We ran transition-state theory on rev-vdW-DF2//r2SCAN+rVV10 on the reaction HfCl4 → HfCl3* + Cl* at a full inhibitor layer of diethyl disulfide (bound by Et2S2 → 2 C2H5S*; 2.5 per nm²), less one molecule per cell, on clean Ru(0001) surface (surface cell area 1.57 nm², p = 10 Pa) (remark: not checked against measurements; from a constrained structure, not a true saddle; the inhibitors move aside, over an unknown barrier; the product can fall back, so it assumes a further step that takes 1 s; with estimated vibrations) and found that its log10 of the net rate per site in s⁻¹ at 150 °C, for this reaction in the absence of competing ones is -0.6, its log10 of the net rate per site in s⁻¹ at 250 °C, for this reaction in the absence of competing ones is -0.4 and its log10 of the net rate per site in s⁻¹ at 350 °C, for this reaction in the absence of competing ones is -0.2. When the reaction Hf(NMe2)4 → Hf(NMe2)3* + NMe2* (Hf(NMe2)4 = tetrakis(dimethylamido)hafnium) at a full inhibitor layer of butylamine (bound by BuNH2 → C4H10N* + ½ H2; 6.1 per nm²) on clean Cu(111) surface (surface cell area 1.48 nm², p = 10 Pa) is calculated with transition-state theory on r2SCAN+rVV10 (remark: not checked against measurements; a surface atom is drawn up, over an unknown barrier; from a constrained structure, not a true saddle; its electronic state is in doubt; the final products' energy is unknown; with estimated vibrations), the log10 of the net rate per site in s⁻¹ at 150 °C, for this reaction in the absence of competing ones is -48.7, the log10 of the net rate per site in s⁻¹ at 250 °C, for this reaction in the absence of competing ones is -40.4 and the log10 of the net rate per site in s⁻¹ at 350 °C, for this reaction in the absence of competing ones is -34.8.